When the F_O defect in amorphous InGaZnO₄ with a low mass density of 5.53 g cm⁻³ (charge -1, as a fluoride ion, with two electrons trapped near it, with F bonded to Ga at 1.92 Å, In at 2.20 Å, In at 2.39 Å) is calculated with r²SCAN (remark: a learned potential made the glass), the highest harmonic LVM wavenumber of the defect in a rigid host is 425 1/cm and the Bader partial charge on that fluorine is -0.80 e.